Calculated properties

| Formula | Space group | Case | Theory | Minimum Ni–S interatomic distance in charge state +2 [angstrom] | Minimum Ni–S interatomic distance in charge state +1 [angstrom] | Minimum Ni–S interatomic distance in charge state 0 [angstrom] |
|---|---|---|---|---|---|---|
| ordered ZnSe₀.₂₅S₀.₇₅ | P-43m | nickel in an interstitial position (Niᵢ), an ordered alloy | r2SCAN | 2.58 | 2.22 | 2.23 |